{"formula": "RhSi", "sg": "P2₁3, no. 198", "case": "chlorine displaced off-center from the rhodium lattice site", "xc": "RPBE", "remark": "not checked against measurements", "E_f − E_f,min for Cl sites, Rh-rich limit bounded by zero native defect formation energy [eV]": 3.15, "E_f − E_f,min for Cl sites, Si-rich limit bounded by zero native defect formation energy [eV]": 0.00, "relative formation energy of Cl (most stable site = 0) at chemical potentials midway between the two limits [eV]": 1.16}
{"formula": "Mo(C₆H₆)₂ on amorphous Si₃N₄ (4.3 NH₂ and 4.3 NH per nm²)", "case": "coverage 0.86 × 10¹⁴ cm⁻², molecular state", "xc": "r²SCAN+rVV10", "remark": "one small patch, and a learned potential made the glass; the surface is metastable, as it has a lower form", "surface distortion energy [eV]": 0.00, "E(adsorbate in adsorbed geometry) − E(relaxed free adsorbate) [eV]": 0.02, "interaction energy of adsorbate and substrate frozen in their adsorbed geometries [eV]": -0.85, "ΔEc,nl on adsorption (nonlocal dispersion term) [eV]": -0.51}
{"formula": "baddeleyite-type HfO₂", "case": "Os-on-Hf substitution, charge-state-specific ground-state geometry", "xc": "hybrid DFT (HSE06)", "remark": "the supercell may bias an open shell's anisotropy; not checked against measurements", "formation energy relative to the unstrained crystal at -1.5% hydrostatic volume strain, defect charge 0 [meV]": -23, "formation energy relative to the unstrained crystal at +1.5% hydrostatic volume strain, defect charge 0 [meV]": 31, "change in defect formation energy at -2% biaxial strain in the (001) plane for charge state 0 [meV]": -208, "change in defect formation energy at +2% biaxial strain in the (001) plane for charge state 0 [meV]": 162, "formation energy change ΔE_form of the defect in charge state 0 (uniaxial stress ∥ [100], -1% strain) [meV]": -6, "formation energy change ΔE_form of the defect in charge state 0 (uniaxial stress ∥ [100], +1% strain) [meV]": 3}
{"formula": "Si(100)-(2×1), with one F on each dimer atom", "case": "etch step (*Si)SiF3 + HF(g) → *SiH + SiF4(g) (HF breaking the last Si-Si back bond; once the site has reacted with 2 F2), 1.18 nm² cell", "xc": "rev-vdW-DF2//r²SCAN+rVV10", "remark": "not checked against measurements", "adsorption energy of the reactant in the initial state, negative when bound [eV]": -0.20, "net reaction energy including product desorption, relative to the separated reactants [eV]": -1.47, "E(adsorbed products) − E(separated reactants) [eV]": -1.77, "energy change on desorption of the gaseous product [eV]": 0.29}
{"formula": "underdense amorphous InGaZnO₄ of density 5.24 g/cm³", "case": "Zn atom (bonded to 4 O; 3.87 Å from the defect) at interstitial H (charge -1; as a hydroxyl; nearest metals Zn at 2.4 Å, In at 2.6 Å, In at 3.0 Å, Ga at 3.2 Å and Ga at 3.2 Å)", "xc": "DFT (r2SCAN)", "remark": "not checked against measurements; a learned potential made the glass; metals trap two of the electrons, and in HSE06 such forms are almost never as stable as charge +1; includes a lasting rearrangement of the glass; without the cell's charged background, about 0.2 eV higher per unit of positive charge; with the core hole its sign may differ", "initial-state ΔBE(Zn 1s) vs. the Zn mean in the defect-free film [eV]": -0.04, "initial-state ΔBE(Zn 1s) vs. the same atom without the defect [eV]": 0.12}
{"formula": "α-quartz SiO2", "sg": "P3221", "case": "Hf on Si's site next to a vacancy of O, net spin 0 μB at charge 0 and 1 μB at charge -1", "xc": "HISS", "remark": "the same atoms are lower as another defect", "ΔQ (0/-1) [amu^½ Å]": 2.30, "maximum atomic displacement between charge states 0 and -1 [Å]": 0.19}
{"formula": "α-Al₂O₃", "case": "C–vacancy complex (C_Al–V_Al), charge +1, spin 3/2, about C1 symmetry, nucleus: O with 4 Al at 1.87 to 2.01 Å, 6.79 Å from the atom with the most spin", "xc": "r²SCAN on HSE06 geometries", "remark": "a state with opposed spins is lower; the ground state is unsure; in a test radical the isotropic part was over 25% off the all-electron value", "Fermi contact hyperfine coupling a_iso of ¹⁷O [MHz]": -10.0, "¹⁷O anisotropic hfi parameter (A∥ − a)/2 [MHz]": -7.92}
{"formula": "electron-impact cracking of RuH₂(CO)₄ gas to RuH(CO)₄⁺ + H + 2e⁻", "xc": "PBE0-D3(BJ)//ωB97X-D3(BJ)", "remark": "not checked against measurements", "thermochemical reaction threshold ΔE(0 K) [eV]": 9.94}
{"formula": "acetylacetone (enol) adsorbed on Mo(110), with half a layer of O in threefold hollows (2×1)", "case": "coverage 0.89 × 10¹⁴ cm⁻², molecular state", "xc": "r²SCAN+rVV10", "remark": "not checked against measurements; at best metastable, as a reacted form is lower in r2SCAN+rVV10", "electronic adsorption energy ΔE_ads, exothermic negative [eV]": -1.28}
{"formula": "Cl/δ-Ni₂Si(100), Ni-terminated, axes b < a < c", "case": "in-plane cell area 1.05 nm²", "xc": "rev-vdW-DF2", "remark": "not checked against measurements; the surface itself rearranges", "mean energy of formation per adsorbate from Cl₂(g) at 9.6 per nm² [eV]": -1.60}
{"formula": "reaction cyclo[C(CH(CH)(CH2))CCHC(CH3)(O)CCH]* → CH3C(O)CCHC(CCH)CH(CH)CH2* on Ru(10-15)", "xc": "harmonic transition-state theory on rev-vdW-DF2", "remark": "this method missed its lab check on barriers", "log10 of the rate constant of the forward reaction in s⁻¹ at 200 °C": 3.2, "log10 of the rate constant of the forward reaction in s⁻¹ at 300 °C": 5.1, "log10 of the rate constant of the forward reaction in s⁻¹ at 400 °C": 6.4, "log10 of the reverse rate constant in s⁻¹ at 300 °C": -0.8}
{"formula": "(100) surface of copper carrying 1.0 F per nm² on the terrace", "case": "etch step *Cu + *F → CuF(g) (the Cu is an adatom, and takes F from the terrace), surface area of 1.01 nm² per cell", "xc": "rev-vdW-DF2//r²SCAN+rVV10", "remark": "not checked against measurements; a higher saddle may lie on the way", "activation barrier [eV]": 0.22, "barrier for the reverse step, starting from the adsorbed products [eV]": 0.16, "overall barrier including desorption (largest rise from any state to a later one) [eV]": 2.74}
{"formula": "N-doped amorphous Ga-Zn-O (one N_O, Ga:Zn = 5:1)", "case": "O site with bonds to Ga (1.80, 1.83 Å) and Zn (2.03 Å) before defect formation, εF at the CBM, μ = ½E(N₂) and ½E(O₂)", "xc": "hybrid DFT (HSE06)", "remark": "a learned potential made the glass; not checked against measurements, and a related check on crystals missed; a single hole may be bound too weakly; one site in one model", "E^f (q = 0) [eV]": 4.92}
{"formula": "defect complex of an oxygen vacancy and an added nitrogen atom near the a-SiO₂/a-InGaZnO₄ heterointerface (model 2)", "case": "distance from interface 1 into the amorphous InGaZnO₄: 2.3 Å", "xc": "hybrid DFT (HSE06)", "remark": "one site in one model", "total spin magnetic moment (q = -1) [μ_B]": 0.00, "nearest-neighbour distance of the N atom (N–Ga), q = -1 [Å]": 1.914, "IAO charge of the N atom, charge state -1 [e]": -1.12}
{"formula": "gaseous TaF5(AsH3)", "case": "name: (arsine)pentafluorotantalum", "xc": "ωB97X-D3(BJ)", "Ta partial atomic charge (Hirshfeld) [e]": 0.84, "lowest Hirshfeld (stockholder) charge at any one fluorine centre [e]": -0.24, "most positive F net atomic charge by Hirshfeld partitioning [e]": -0.20, "Hirshfeld charge on the arsine ligand [e]": 0.30}
{"formula": "amorphous Ga2O3", "case": "O atom (neighbours Ga at 1.86 Å (which has 5 O), Ga at 1.90 Å (4 O), Ga at 1.95 Å (4 O); 2.54 Å from the defect) at interstitial H (charge 0; as H on metal; nearest metals Ga at 1.8 Å, Ga at 2.3 Å, Ga at 2.7 Å, Ga at 3.0 Å and Ga at 3.0 Å)", "xc": "DFT (r2SCAN)", "remark": "a learned potential made the glass; this form is never the stable one in HSE06", "isotropic ¹⁷O hyperfine constant a_iso [MHz]": -39.4, "¹⁷O hyperfine principal value (smallest in magnitude) [MHz]": -31.0, "¹⁷O hyperfine tensor eigenvalue of second-largest magnitude [MHz]": -31.3, "oxygen-17 principal hyperfine parameter A of largest magnitude [MHz]": -55.9}
{"formula": "an isolated pair of neutral He and Rh atoms", "case": "lowest electronic state found, the interaction energy over the bare nuclei's repulsion", "xc": "scalar-relativistic r²SCAN", "remark": "not checked against measurements", "screening function φ(1.3 Å)": 0.00302, "screening function φ(1.4 Å)": 0.00195, "screening function φ(1.5 Å)": 0.00132, "screening function φ(1.6 Å)": 0.000968, "screening function φ(1.8 Å)": 0.000715, "screening function φ(2 Å)": 0.000474}
{"formula": "gaseous GeMeI3", "case": "name: triiodo(methyl)germane", "xc": "B2GP-PLYP-D3(BJ)//ωB97X-D3(BJ)", "remark": "not checked against measurements; probably a little low, as the bonds to iodine come out too short", "electron affinity at the fixed neutral geometry [eV]": 0.83, "negative-ion vertical detachment energy [eV]": 2.66}
{"formula": "Hf₀.₅Zr₀.₅O₂ (polar orthorhombic, Pca2_1) co-doped with La on 12.5% and Ti on 6.25% of cation sites, with charge-compensating vacancies on 3.12% of the O sublattice", "case": "zero external stress, one special quasi-random Hf₁₃Zr₁₃La₄Ti₂O₆₂ cell, domain-wall-free switching with interchange of the spacer and polar layers", "xc": "HSE06 on r²SCAN+rVV10 geometries", "remark": "includes an atom's hop to another site", "calculated bandgap energy (at the transition state) [eV]": 4.36}
{"formula": "bare (110) face of tungsten", "case": "WCl5 adsorbed on a full inhibitor layer of bis(dimethylamino)dimethylsilane (bound by SiMe2(NMe2)2 → SiC4H12N* + C2H6N*; 1.3 per nm²), less one molecule per cell,, A = 1.48 nm², P = 10 Pa", "xc": "transition-state theory on r²SCAN+rVV10", "remark": "not checked against measurements; with estimated vibrations", "common logarithm of the fraction of sites occupied by the intact molecule at equilibrium at 400 °C, disregarding reactions": 0.0}
{"formula": "the aqueous oxidation of the Si-C bond of Si(OH)3-CH3 (a cluster model of a low-k organosilicate) by HO2⁻", "case": "3 further explicit waters, etchant at 1 mol/L, multistep oxidation", "xc": "r²SCAN-D4/SMD//B3LYP-D4", "remark": "this method missed its lab check", "free energy of activation ΔG_act (25 °C, max. rise from reactants or any prior minimum) [kJ/mol]": 74.9, "per-bond log10 TST rate (rate in s⁻¹) for 1 M etchant at T = 25 °C": -0.3}
{"formula": "single gas-phase pair of neutral Mn and Hf atoms", "case": "zero of energy at infinitely separated atoms, lowest electronic state obtained", "xc": "scalar-relativistic LDA", "remark": "not checked against measurements", "interaction energy at a separation of 0.3 Å [eV]": 9898.0, "interaction energy at a separation of 0.35 Å [eV]": 6570.1, "interaction energy at a separation of 0.4 Å [eV]": 4444.7, "interaction energy at a separation of 0.45 Å [eV]": 3077.6, "interaction energy at a separation of 0.5 Å [eV]": 2188.4, "interaction energy at a separation of 0.6 Å [eV]": 1173.0}
{"formula": "copper substituted for nickel at the coincidence interface of NiAl(110) and oxygen-terminated alpha-quartz SiO₂(0001)", "case": "substituting for Ni 1.3 Å from the interface plane, one solute atom per 1.74 nm², matched at 15:8 surface cells, rotated by 30°, SiO₂ strained by 2.9% and 0.8%", "xc": "DFT (r2SCAN)", "remark": "not checked against measurements; an idealized interface, with no sites tried inside the SiO2; the partner has distorted", "ΔE_seg from a substitutional site in bulk NiAl (negative = attractive) [eV]": -0.71}
{"formula": "Ge", "sg": "Fd3̄m, no. 227", "case": "ISF lying in the (111) plane, electron concentration 10×10²⁰ cm⁻³", "xc": "DFT (r2SCAN)", "remark": "not checked against measurements", "fault energy per unit area [mJ/m²]": 61.2}